{"compound": "IGZO", "space_group": "P2/m", "system": "complex formed by a H interstitial and N substituting for O, cation-ordered structure, O site coordinated by 2 Ga + 2 Zn, average distance 2.03 Å, total magnetic moment 1 μB for q = +1 and 0 μB for q = 0, metastable configuration for q = +1", "method": "DD-r²SCAN", "remark": "one charge is never the lowest (negative U); the pair isn't bound at some charges; such values missed their lab check", "PL band width W(0 K) for electron capture by the +1 state [eV]": 0.49}
{"compound": "amorphous-phase CaMgSi2O6", "system": "one Ar atom, guest in the most stable position of one cell, its centre 1.71 Å from the nearest atom of the empty glass, nearest guest–host pair Ar–O at 2.68 Å", "method": "PBE0-D3(BJ) on r²SCAN+rVV10 geometries", "remark": "not checked against measurements; a learned potential made the glass; bonds of the glass change", "ΔE_sol (free gas → dissolved state, negative if exothermic) [eV]": 0.84}
{"compound": "perovskite CaTiO3 with 1 Zn for Ti and 2 Nb for Ti in 8 formula units", "system": "lowest arrangement found, stress-free, space group P1", "method": "HSE06 on r²SCAN+rVV10 geometries", "remark": "not checked against measurements", "computed Eg [eV]": 3.3}
{"compound": "diamond cubic Si", "space_group": "Fd-3m", "system": "Pt on Si's site next to interstitial Na, charge -1, atom: Si with 3 Si at 2.28 to 2.48 Å, 1 Pt at 2.36 Å and 1 Na at 2.54 Å, 2.4 Å from the defect", "method": "HSE06 ΔSCF on r²SCAN geometries", "remark": "such values missed their lab check; the ground state's spin is unsure; one k-point can split like atoms by about 0.3 eV; the frozen core may make Si's shifts 10 to 20% too large", "Si 2p binding energy shift with respect to the pristine bulk [eV]": -0.54}
{"compound": "amorphous Ga-Zn oxide (Ga:Zn = 1:2)", "system": "O atom (bonded to 1 Ga and 3 Zn at 1.86 to 2.09 Å), defect-free, quenched sample 4", "method": "LAK on r²SCAN geometries", "remark": "such values missed their lab check; a learned potential made the glass", "¹⁷O quadrupolar coupling constant C_Q [MHz]": -2.67}
{"compound": "amorphous-phase GeS2", "system": "reaction Ge-S + NH3 → Ge-NH2 + H-S of one molecule with one Ge-S bond, attack on Ge bonded to 2 S, cleaving one 2.42 Å bond to S that bridges 2 Ge at 89°, site chosen for low product energy", "method": "r²SCAN on r²SCAN+rVV10 geometries", "remark": "the same calculation in r2SCAN+rVV10 missed its lab check on reaction energies; a learned potential made the glass; other bonds change too; includes a lasting rearrangement of the glass; the search may have missed a lower form", "energy change on reaction, starting from the free gas and the gas-free glass (negative when favoured) [eV]": 0.16}
{"compound": "trimolybdenum silicide", "space_group": "Pm-3n", "system": "vacancy-mediated migration of Sb, Mo-substitutional, in a pair with V_Mo, rich limits at Δμi = 0 or zero vacancy formation energy, whichever is reached first, without other compounds", "method": "RPBE on r²SCAN geometries", "remark": "the same calculation in r2SCAN missed its lab check; an upper bound; diffusion in real samples may be far faster", "Q with thermal equilibrium vacancies (Mo-rich limit) [eV]": 3.32, "Q with thermal equilibrium vacancies (Si-rich limit) [eV]": 2.92}
{"compound": "one H guest atom on free-standing monolayer 1H-MoS2 in which one S of the top face is swapped for O", "system": "where it settles when brought in from above", "method": "HSE06-D3(BJ) on r²SCAN+rVV10 geometries", "net magnetic moment [μ_B]": 1, "largest counter-aligned local moment, magnitude within its PAW sphere [μ_B]": 0.11, "largest per-atom magnetic moment, absolute size within its PAW sphere [μ_B]": 0.47, "computed zone-center energy gap in a periodic sheet of 81 atoms [eV]": 0.48}
{"compound": "pre-reactive complex for gas-phase ligand exchange between WH(O)F3 and BH3 to form WH2(O)F2 and BH2F", "system": "multiplicity = 1", "method": "ωB97X-D3(BJ)", "d(B–F) for the bond formed by the reaction [Å]": 2.93, "Mayer bond index of the B-F bond that the reaction creates": 0.00}
{"compound": "Ni", "space_group": "Fm-3m", "system": "free-standing 0.8 nm thick (111) film, 4 atomic layers", "method": "r²SCAN on rescaled PBEsol geometries", "remark": "not checked against measurements", "formation energy per atom relative to the parent bulk crystal at 0 K [eV atom⁻¹]": 0.347, "excess energy per unit nominal surface area at 0 K [J/m²]": 2.12}
{"compound": "Ge–Si oxidation by H2SO5(aq) in SiGe modeled as the GeH(SiH3)2-SiH3 cluster", "system": "microsolvated by 3 additional waters, 1 M etchant with its components preassociated, oxidation in a single step", "method": "ωB97M-V/SMD//B3LYP-D4", "remark": "this method missed its lab check; probably too high, as this functional overestimates saddles with a long O-O bond; ωB97M-V's barriers for Ge and SiGe are far above those from measured etch rates", "Gibbs free energy barrier at 25 °C (largest rise from the reactants or any preceding minimum) [kJ mol⁻¹]": 134.3, "log10(k_Eyring/s⁻¹) per bond at 25 °C with 1 mol/L pre-associated etchant": -10.7}
{"compound": "the reaction Mo5Si3(s) + MoBr4(g) → 2 Mo3Si(s) + SiBr4(g)", "method": "optB88-vdW//rev-vdW-DF2", "remark": "this method missed its lab check, putting depositions too far uphill", "ΔE_elec of reaction [eV]": -1.31, "Gibbs reaction energy at 200 °C, all gases at 1 bar each [eV]": -1.10, "Gibbs reaction energy at 300 °C, all gases at 1 bar each [eV]": -1.06, "Gibbs reaction energy at 400 °C, all gases at 1 bar each [eV]": -1.01}
{"compound": "niobium nitride", "space_group": "P-6m2", "system": "diffusion of interstitial O, along [001], the fastest diffusion direction, p(H2O) = p(H2) = 1 bar, assuming a dilute solution and no compound formation", "method": "RPBE + harmonic transition-state theory on rescaled r²SCAN geometries and vibrations", "remark": "not checked against measurements; a lower path may have been missed", "base-10 logarithm of the permeability in atoms per meter per second at 100 °C": -59.4, "base-10 logarithm of the permeability in atoms per meter per second at 400 °C": -23.9, "base-10 logarithm of the permeability in atoms per meter per second at 800 °C": -7.3}
{"compound": "the reaction CH3CH(CH3)OH* → CH3CH(CH3)O* + H* on Ru(0001) precovered with 9.8 O per nm²", "system": "1.02 nm² cell", "method": "rev-vdW-DF2", "remark": "this method missed its lab check on clean surfaces' barriers; any barrier to entering the layer is left out", "transition-state energy relative to the gas-phase reactant [eV]": 0.05}
{"compound": "diamond(111), with one H on each top C atom", "system": "ordered monolayer of the alkyne C12H5F17 (C-H* + R-C≡CH → C-CH=CHR*, R = 1H,1H,2H,2H-perfluorodecyl)", "method": "rev-vdW-DF2", "remark": "this kind of calculation missed its lab check", "surface coverage that minimizes the energy per molecule (out of 2.61, 3.04 and 3.65) [molecules/nm²]": 3.04}
{"compound": "reaction Ru(Me-amd)* → Ru* + Me-amd* on Al/Ru-terminated RuAl(110)", "system": "Me-amd: N,N'-dimethylacetamidinate", "method": "rev-vdW-DF2", "remark": "this method puts whole depositions too far uphill", "ΔEr (each adsorbed species calculated separately) [eV]": 0.15}
{"compound": "OH/NH-terminated β-Si3N4(0001) (6.0 OH/nm², 6.0 NH/nm²)", "system": "etch step (*N)2(*NH)SiF + HF(g) + NH3(g) → (*N)(*NH)SiF2 + *NH + NH3(g) (HF breaking the Si-N back bond (to *N), with NH3 as the proton's relay), computational cell spanning 1.50 nm² in the surface plane", "method": "RPBE//r²SCAN+rVV10", "remark": "r2SCAN+rVV10 missed its lab check on barriers; a proton is already shared or passed in the adsorbed state; the surface is metastable, as it has a lower form", "Ea (from the adsorbed state) [eV]": 1.32}
{"compound": "Al(CH3)3 on the Al/Cu-terminated η2-CuAl(001) surface, with a the longest and b the shortest cell axis", "method": "rev-vdW-DF2", "minimum bond length from adsorbed-species aluminum to surface copper [Å]": 2.37, "shortest bond between an Al atom of the adsorbate and an Al atom of the surface [Å]": 2.73, "minimum bond length from adsorbed-species carbon to surface aluminum [Å]": 2.18, "longest aluminum-carbon bond length in the adsorbate [Å]": 2.20}
{"compound": "Cl-doped MgZnO2 (Pmc2₁), 3.12% Cl_O, 1.3×10²¹ cm⁻³", "system": "ordered alloy, periodic array of neutral dopants, site beside 2 Mg and 2 Zn, at the undoped r2SCAN lattice, site symmetry m, no spin-orbit coupling", "method": "DFT-r2SCAN", "remark": "not checked against measurements; another form is close in energy, and other methods may prefer it", "Fermi level relative to the conduction band minimum in the rigid-band model of the undoped host with the same number of electrons [eV]": 1.096, "Fermi-level DOS of the undoped crystal in the rigid-band approximation (RBA) at the same electron density n [per eV per cm³]": 2.3e+21}
{"compound": "surface formed by adsorbing HF on bare rutile GeO2(110) at an areal density of 2.8 nm⁻²", "system": "simulation cell with a 1.07 nm² cross-section parallel to the surface", "method": "r²SCAN+rVV10", "remark": "sensitive to the slab's thickness", "surface-modification-induced change in vacuum level relative to the electrostatic potential at the slab center [eV]": -0.22}
{"compound": "hydrogen-terminated germanium (110) with one Ge-H bond per top-layer atom", "system": "etch step (*Ge)(*GeH)GeF2 + H2O(g) → (*Ge)GeF2(OH) + *GeH2 (H2O breaking the Ge-Ge chain bond; once the site has reacted with 1 HF), computational cell spanning 1.36 nm² in the surface plane", "method": "rev-vdW-DF2//r²SCAN+rVV10", "remark": "not checked against measurements", "energy of adsorption before reaction (negative = favourable) [eV]": -0.28, "relative energy of the product (separated reactants = 0) [eV]": 0.43}
{"compound": "homogeneous gas reaction in which Al(C2H5)2(CH3) and Zn(C2H5)2 swap ligands to yield Al(C2H5)3 and Zn(C2H5)(CH3)", "method": "r²SCAN-D4//ωB97X-D3(BJ)", "remark": "not checked against measurements", "enthalpy change from reactants to products at 298 K [kJ mol⁻¹]": -1.6}
{"compound": "SiF3I on the Co/Si-terminated (110) surface of CoSi2", "method": "rev-vdW-DF2", "minimum bond length from adsorbed-species iodine to surface cobalt [Å]": 2.73, "intramolecular F–Si bond length of the adsorbed species [Å]": 1.58, "intramolecular Si–I bond length of the adsorbed species [Å]": 2.44}
{"compound": "aluminum arsenide", "system": "Ga interstitial, minimum-energy geometry along the jump path", "method": "DFT-r2SCAN", "remark": "not checked against measurements", "isotropic elastic dipole in charge state +1 with the Fermi level at the VBM (positive for lattice expansion) [eV]": 7.3}
{"compound": "gas-phase electron-impact dissociative ionization e + HfF4(AsH3) → HfF4⁺ + AsH3 + 2e", "method": "CCSD(T)//ωB97X-D3(BJ)", "remark": "not checked against measurements", "thermochemical threshold Eth(0 K) [eV]": 14.64}
{"compound": "amorphous In-Ga oxide (In:Ga = 1:1)", "system": "In atom (bonded to 6 O at 2.08 to 2.39 Å), defect-free, quenched sample 8", "method": "r²SCAN with semicore states", "remark": "such values missed their lab check, which had only other elements; a learned potential made the glass", "indium-115 quadrupolar coupling C_Q [MHz]": 282}
{"compound": "unsupported ultrathin film of rutile-phase TiO2 (P42/mnm) consisting of 6 cation planes parallel to (110)", "system": "2×1 in-plane supercell, bare slab, 2 Gd replacing Ti plus 1 O vacancy in a 38 Å² cell, dopants in the topmost cation layer", "method": "r²SCAN on r²SCAN+rVV10 geometries", "remark": "the same calculation in r2SCAN+rVV10 missed its lab check; includes a lasting rearrangement of the host", "segregation energy E_seg relative to the centre of the film (negative if favourable) [eV per Gd]": -0.395}
{"compound": "the reaction MoO2(acac)2(g) + 7 CH3OH(g) → Mo(s) + 13/2 CO2(g) + 21/2 CH4(g)", "system": "acac: acetylacetonate", "method": "RPBE//rev-vdW-DF2", "remark": "this method missed its lab check, putting depositions too far uphill", "ΔE_elec of reaction [eV]": -8.15, "Gibbs reaction energy at 200 °C, all gases at 1 bar each [eV]": -14.17, "Gibbs reaction energy at 300 °C, all gases at 1 bar each [eV]": -15.26, "Gibbs reaction energy at 400 °C, all gases at 1 bar each [eV]": -16.34}
{"compound": "gallium arsenide", "system": "complex formed by a H interstitial and S substituting for As, total magnetization (μB): 0 for q = +2, 1 for q = +1, metastable minimum for q = +1", "method": "HSE06 + one-dimensional multiphonon theory", "remark": "one charge is never the lowest (negative U); the pair isn't bound at some charges; such values missed their lab check badly, and real capture can be far faster", "direct nonradiative multiphonon hole capture cross section at T = 300 K, initial charge state +1 [cm²]": 3.1e-19, "direct nonradiative multiphonon hole capture cross section at T = 150 K, initial charge state +1 [cm²]": 4.3e-21, "direct nonradiative multiphonon hole capture cross section at T = 450 K, initial charge state +1 [cm²]": 2.6e-18, "hole trapping coefficient at 300 K via direct multiphonon emission, trap charge state +1 prior to capture [cm³/s]": 4.8e-12, "local Arrhenius activation energy of the cross-section for capturing a hole at charge +1, near 300 K [eV]": 0.15}
{"compound": "bare hexagonal La2O3(0001)", "system": "ordered monolayer of the sulfonic acid C10H5F17O3S (R-SO3H → RSO3* + H*, R = 1H,1H,2H,2H-perfluorodecyl, H* on a surface anion), packing density 2.49 molecules/nm², 1 per supercell", "method": "rev-vdW-DF2", "remark": "this kind of calculation missed its lab check; such tilts were far too large; includes a rearrangement of the surface", "tilt angle of the tails relative to the surface normal [degrees]": 51}
{"compound": "aluminum nitride", "system": "complex formed by an Al monovacancy and Ca substituting for Al, total magnetization (μB): 2 for q = -2, 1 for q = -3, metastable minimum for q = -2", "method": "DFT-r2SCAN", "remark": "the pair isn't bound at some charges; such values missed their lab check", "lattice relaxation energy in charge state -2, starting from the relaxed structure of charge state -3 [eV]": 0.46, "Huang–Rhys factor for lattice relaxation after the charge-state change -3 → -2, evaluated in charge state -2": 7.3, "energy of the effective phonon mode at charge -2, 1D configuration coordinate for the -2/-3 transition [meV]": 48, "lattice relaxation energy in charge state -3, starting from the relaxed structure of charge state -2 [eV]": 0.61, "Huang–Rhys factor for lattice relaxation after the charge-state change -2 → -3, evaluated in charge state -3": 9.2, "energy of the effective phonon mode at charge -3, 1D configuration coordinate for the -2/-3 transition [meV]": 56}
{"compound": "Al7N8Sc", "space_group": "Cm", "system": "Li substituting for Al, ordered alloy, Wyckoff position 2a, coordinated by 4 N at an average distance of 1.91 Å", "method": "DFT-r2SCAN", "remark": "the spin is unsure", "number of singly occupied orbitals in the +2 charge state": 2, "number of singly occupied orbitals in the +1 charge state": 1}